When Hf3CoNi2 (space group P4/mmm) is calculated with r2SCAN, the volume magnetization μ0M is 0.097 T and the degree of spin polarisation at the Fermi energy is 21 %.
When Ca2PuI6 (space group C2/m) is calculated with r2SCAN+rVV10, the volume magnetization μ0M is 0.19 T and the degree of spin polarisation at the Fermi energy is 100 %.